When InP3 in R-3m (r2SCAN structure) is calculated with r2SCAN + Boltzmann transport with a constant relaxation time (remark: this method missed its lab check on Hall coefficients for a constant mean free path; the mean Hall coefficient's sign depends on the scattering that is assumed), the ordinary weak-field Hall coefficient at 295 K (negative if electron-like) (field along a) is -72.0 ×10⁻¹⁰ m³/C, the ordinary weak-field Hall coefficient at 295 K (negative if electron-like) (field along c) is -65.7 ×10⁻¹⁰ m³/C and the ordinary weak-field Hall coefficient at 295 K (negative if electron-like) (averaged over directions) is -69.9 ×10⁻¹⁰ m³/C.
We ran r2SCAN+rVV10 on a lone Pb atom on free-standing graphene with a divacancy edge-decorated by one H per rim atom (4 rim atoms) (in its adsorbed configuration) and found that its Bader charge of Pb is 0.68 e, its Hirshfeld moment of Pb is 0.00 μB, its net spin moment is 0 μB and its shortest Pb-C distance is 2.51 Å.
When the step along [1-12] on the (110) surface of Cu in Fm-3m (unreconstructed, one layer high, from the vicinal (13 11 -1) surface with terraces 12.4 Å wide) is calculated with r2SCAN+rVV10 on rescaled PBEsol geometries (remark: this method missed its lab check), the step formation energy per period is 184 meV and the step formation energy per length is 42.1 meV/Å.
We ran r²SCAN on a Fe interstitial defect (Fe(i)) in gallium mononitride (lowest-energy state along the hop path) (remark: the supercell may bias an open shell's anisotropy; not checked against measurements) and found that its lowest principal value of the elastic dipole (positive if it expands the crystal) (charge +2, Fermi level at the valence band top) is 15.4 eV, its middle principal value of the elastic dipole (positive if it expands the crystal) (charge +2, Fermi level at the valence band top) is 19.5 eV and its highest principal value of the elastic dipole (positive if it expands the crystal) (charge +2, Fermi level at the valence band top) is 19.5 eV.
When an isolated pair of neutral Se and Te atoms (lowest electronic state found, positive if the Te end is positive) is calculated with scalar-relativistic r2SCAN, the dipole moment (0.7 Å apart) is -1.94 D, the dipole moment (0.8 Å apart) is -1.58 D, the dipole moment (0.9 Å apart) is -1.01 D, the dipole moment (1 Å apart) is -0.71 D, the dipole moment (1.1 Å apart) is -0.60 D and the dipole moment (1.2 Å apart) is -0.57 D.
We ran HISS on an O vacancy near the interface of amorphous HfO2 on amorphous InGa3Zn2O8 (1.4 Å into the amorphous InGa3Zn2O8 from interface 1) (remark: one site in one model; one charge is only metastable; includes a wider rearrangement of the stack; a lower structure may be missing; the same calculation in HSE06 missed its lab check) and found that its transition level above valence band of amorphous InGa3Zn2O8 (+2/+1) is 4.90 eV.
When a C atom (in CO; bonded to O, and to Ru of the surface; one of 2 alike) of reacted dicobalt hexacarbonyl tert-butylacetylene (split into C10H9Co2O4 (on Al and Ru), 2 × CO (on Ru) and H (on Ru)) on RuAl(110) (clean surface) (surface coverage 1.00 nm⁻²) is calculated with RPBE ΔSCF on r2SCAN+rVV10 geometries (remark: not checked against measurements; other products may be lower), the core-level C 1s binding-energy shift (relative to C bonded to O and Co in gaseous CCTBA, after adding the adsorbate-free surface's work function) is -2.66 eV.
When ordinary oxygen site in the vicinity of the interface of amorphous HfO2 on amorphous InGaZnO4 (5.6 Å into the amorphous HfO2 from interface 2, total charge +1, reaction: among the atoms of O-H, a step that breaks O-H and forms Zn-O, Hf-O, Hf-H and O-H) is calculated with HISS (remark: one path at one site in one model; not checked against measurements), the reaction energy (final less initial state) is -0.41 eV.